Simulation summary

* unsupported 6-cation-layer (001) slab cleaved from ferroelectric o-HfO2 (Pca21), polar axis along c, uptake of 2 HCl per face per 26 Å² cell, face polarity as cut: r2SCAN+rVV10 (remark: not checked against measurements; the film left that phase as it relaxed, and what it became depends on the search) surface excess energy per unit area relative to the parent crystal and gaseous HCl at 0 K, averaged over both sides -0.136 J m⁻², total energy referenced to the bulk monoclinic (P21/c) crystal and isolated HCl molecules at T = 0 K 7.8 meV per cation
* unsupported 8-cation-layer (011) slab cleaved from ferroelectric o-ZrO2 (Pca21), polar axis: c, biaxial strain: -1.5%, adsorbates: none: HSE06 on r2SCAN+rVV10 geometries (remark: not checked against measurements; includes the effect of the field from its faces' net charge; it may have no barrier to the lower form; only metastable) surface excess energy per unit area, averaged over both sides and referenced to the equally strained crystal 1.716 J m⁻², energy relative to the unstrained bulk monoclinic (P21/c) phase 568.9 meV per cation
* slab model of the antipolar orthorhombic Pbca Hf0.5Zr0.5O2 (001) surface (free-standing, 2 cation layers), indices based on a 10.0 × 5.2 × 5.1 Å unit cell, layered Hf/Zr ordering, bare surfaces: r2SCAN+rVV10 (remark: not checked against measurements; the film left that phase as it relaxed, and what it became depends on the search) slab energy in excess of the bulk crystal divided by the total area of both surfaces 1.539 J m⁻², energy difference E − Em (m: bulk monoclinic P21/c phase) 1282.9 meV per cation, size of the vacuum-level shift from one face to the other 0.00 eV